Calculated properties

La2Te3 (dilanthanum tritelluride) [R-3c, rhombohedral]
functional: GGA-PBEsol
volume: 40 Å³/atom